PBEsol on HSE06 geometries run on wurtzite GaN (P63mc), In on Ga's site next to a vacancy of N, charge +2, spin 1/2, about Cs symmetry, nucleus: Ga with 4 N at 1.92 to 1.99 Å, 6.33 Å from the atom with the most spin, mean of 2 alike finished: ⁶⁹Ga quadrupole coupling constant = 14.3 MHz, spin-up minus spin-down electron count in the atom's Voronoi cell = 0.003 electrons